Simulation summary

formula & symmetry & system & method & remark & result \\
\hline
SbGa$_{2}$NAs$_{2}$ & No. 44 & - & LAK & doubtful: it includes the strain energy of another functional's geometry & ΔE$_{f}$ 0.07 eV/atom \\
CoPtGeSi & No. 26 & - & r2SCAN & - & atomic volume 13.8 Å³/atom \\
HfSn$_{2}$ZrS$_{8}$ & No. 12 & - & PET-OMAD-S (machine-learned potential) & - & frequency of the lowest Γ-point optical mode (negative values denote imaginary frequencies) 38.86 cm^-1 \\
Sn$_{9}$Si$_{7}$ & No. 156 & -0.75% biaxial strain in the (0001) plane & r2SCAN & - & density of electronic states g(E) within roughly 0.4 eV on either side of the Fermi level 0.152 states/eV per atom; strain-induced change in total energy 1.257 meV per atom; half-trace of the in-plane stress tensor (compression negative) -0.954 GPa \\
C$_{8}$H$_{6}$N$_{2}$O$_{2}$Te$_{4}$ & No. 2 & - & PBEsol & doubtful: it includes the strain energy of another functional's geometry & ΔE$_{f}$ 0.03 eV/atom \\
MgCdSn$_{2}$Sb$_{4}$ & No. 82 & - & r2SCAN & - & calculated E$_{g}$ (direct) 0.322 eV \\
Pb$_{6}$Cd$_{4}$Se$_{4}$TeS$_{5}$ & No. 6 & -1.5% uniaxial strain along [100] & HSE06 & - & calculated E$_{g}$ (direct) 0.902 eV \\
Fe$_{6}$Cu$_{3}$PdIr$_{2}$ & No. 123 & - & BLYP & - & magnetic moment 1.29 μB/atom \\